We ran r2SCAN on Sc₃BSn (space group Pm-3m) (remark: without LO-TO splitting) and found that its highest zone-center phonon is 482 cm-1.

We ran PBE on CrZrN₂ (space group P4/mmm) (remark: without LO-TO splitting) and found that its highest zone-center phonon is 541 cm-1.

When Fe₂PtNi₉ (space group P4/mmm) is calculated with PBE, the density of states within about 0.4 eV of the Fermi level is 1.020 states/eV per atom, the spin polarisation near the Fermi level is -49.29 % and the largest spin moment on one atom is 2.823 μB.

We ran HSE06@PBE on Mg₂ZnO₃ (space group Immm) (ε_biax = +1% in the (010) plane) and found that its calculated band gap is 4.4 eV.

We ran PBEsol on ordered In₀.₅Al₀.₅N (space group P3m1) (ε_biax = -1% in the (10-10) plane) and found that its lattice constant c is 5.394 Å, its density is 5.530 g/cm³, its mean distance to the nearest neighbour is 1.943 Å, its shortest distance from N to its first shell of neighbours is 1.857 Å, its longest distance from N to its first shell of neighbours is 2.163 Å and its strain normal to the (10-10) plane is 0.793 %.

We ran LDA on YGe₂SbTe₅ (space group P3m1) and found that its calculated band gap is 0.5 eV.

When Ge₂Bi₂Te₅ (space group R3m) (ε_biax = +2% in the (0001) plane) is calculated with rev-vdW-DF2, the volume is 33 Å³/atom.

When ordered W₀.₅Mo₀.₅O₂ (space group Pnc2) is calculated with PBEsol, the formation energy is -2.0 eV/atom.

When W₃Mn₃Pt₂ (space group P-6m2) is calculated with PBEsol, the density of states within about 0.2 eV of the Fermi level is 0.947 states/eV per atom.

When MgSn5O6 (space group P4mm) is calculated with CHGNet 0.3.0+D3(BJ) (machine-learned potential), the volume is 17 Å³/atom.

We ran PBE on a sheet of Bi2Te2Se and found that its hole mass (harmonic mean over directions) is 0.363 m_e.

When TiSiN₂O (space group Cc) is calculated with r2SCAN, the mean distance from the Ti site to its 4 nearest neighbours is 1.890 Å.

When NiSi (space group Pmmn) (ε_biax = +2.4% in the (100) plane) is calculated with LDA, the density of states within about 0.2 eV of the Fermi level is 0.262 states/eV per atom, the mean Fermi velocity is 5.652 10⁵ m/s, the energy relative to the unstrained cell is 7.661 meV/atom and the mean in-plane stress, positive in tension is 4.981 GPa.

We ran PBEsol on CoFeN₂ (space group P-4m2) (ε_biax = +2.4% in the (001) plane) and found that its lattice constant a is 3.028 Å, its lattice constant c is 4.074 Å, its density is 6.348 g/cm³, its mean distance to the nearest neighbour is 1.818 Å, its shortest distance from Fe to its first shell of neighbours is 1.811 Å and its longest distance from Fe to its first shell of neighbours is 1.811 Å.

We ran PBE on SiPb (space group I-4m2) (remark: doubtful: it includes the strain energy of another functional's geometry) and found that its formation energy is 0.6 eV/atom.

When BiSbSe3 (space group Pnma) is calculated with r2SCAN+D4, the calculated smallest direct gap is 1.022 eV.

When an ultrathin sheet of CoNiO₄ is calculated with PBEsol, the density of states within about 0.2 eV of the Fermi level is 0.430 states/eV per atom, the spin polarisation near the Fermi level is -93.03 % and the largest spin moment on one atom is 0.720 μB.

We ran PBEsol on RuCoNi (space group I4mm) and found that its density of states within about 0.2 eV of the Fermi level is 1.436 states/eV per atom, its mean Fermi velocity is 2.953 10⁵ m/s, its spin polarisation near the Fermi level is -4.01 %, its largest spin moment on one atom is 0.858 μB, its Drude plasma energy (mean over directions) is 6.079 eV and its Drude plasma energy (in the basal plane) is 6.506 eV.

When BiPb₂TaO₆ (space group Fm-3m) is calculated with PBEsol (remark: without LO-TO splitting), the highest zone-center phonon is 821 cm-1.

When Au₄Zn (space group R-3m) is calculated with PBE, the lattice constant a is 2.929 Å, the lattice constant c is 35.05 Å, the density is 16.32 g/cm³, the mean distance to the nearest neighbour is 2.811 Å, the shortest distance from Zn to its first shell of neighbours is 2.732 Å and the longest distance from Zn to its first shell of neighbours is 2.929 Å.

When B2 NiAl (space group Pm-3m) is calculated with PBEsol, the elastic Debye temperature is 525.7 K.

When Si3Ge3N8 (space group C2) is calculated with MACE-MPA-0 (machine-learned potential), the formation energy is -0.5 eV/atom.

When LiPd₇ (space group Fm-3m) is calculated with LAK (remark: doubtful), the density of states within about 0.2 eV of the Fermi level is 1.220 states/eV per atom.

When Fe2Co3Ni3 (space group P4mm) is calculated with EAM (force field), the elastic constant C44 is 107.3 GPa.